MACE-MPA-0 (machine-learned potential) run on Pd2Cu2InGa (P-6m2) finished: compression modulus = 126 GPa
GGA-PBE run on HgCd2SSe2 (Imm2) finished: average volume per atom = 28.8 A^3/atom
GGA-PBEsol run on CaHg2Sb2 (I4/mmm), at 8 GPa (remark: doubtful) finished: average volume per atom = 24.1 A^3/atom
GGA-PBE run on SmFe2Zn (Pnma) finished: lattice parameter a = 7.517 Å, b lattice parameter = 6.587 Å, lattice parameter c = 5.718 Å
SevenNet-l3i5 (machine-learned potential) run on TiTaNbC3 (P-3m1), 0% unlike-species pairs, P-3m1 ordering finished: ΔHf = -0.71 eV/atom
PBE+D3(BJ) run on In2TeSe (R3m) finished: G_Hill = 13.28 GPa, Young's modulus E in the Hill approximation = 33.89 GPa, single-crystal elastic constant C11 = 54.58 GPa, single-crystal elastic constant C12 = 16.54 GPa, single-crystal elastic constant C13 = 14.65 GPa, single-crystal elastic constant C33 = 32.94 GPa
GGA-PBE run on MnFe4Co3 (Cmm2), +1.5% (001) biaxial strain finished: longest Fe bond length in the first coordination shell = 2.495 Å, strain along the (001) plane normal = -1.072 %
GGA-PBE run on Hf3TiV8 (R3m) finished: largest atomic spin magnetic moment = 0.010 μB
r2SCANh run on Pd3Nb2S8 (Pbam), on the lattice of Pd3Nb2Se8 (remark: doubtful: a control may not isolate what it is meant to, or may not be quite as described) finished: calculated direct band gap = 1.714 eV
Stillinger-Weber (force field) run on Hg6S3Se2Te (P3m1) finished: single-crystal elastic constant C44 = 17.96 GPa
MACE-MPA-0 (machine-learned potential) run on Al3GaO6 (R-3) finished: ΔE vs. R3 order = 2.712 meV/atom
HSE run on zinc-blende CdTe (F-43m), +3% biaxial strain in the (111) plane, other dimensions held finished: calculated direct band gap = 1.134 eV; vs measured: unstrained CdTe (zincblende, F-43m): band gap = 1.43 eV (298 K)